Simulation summary

GGA-PBEsol gives the (11-20) surface of Ti4C2GeSn (P-6m2) (4.7 Å film) a theoretical band gap of 0.00 eV.
HSE gives a (100) slab of Ti2Ni2Sn (P4_2/mnm) (slab thickness = 13.5 Å) a theoretical band gap of 0.00 eV.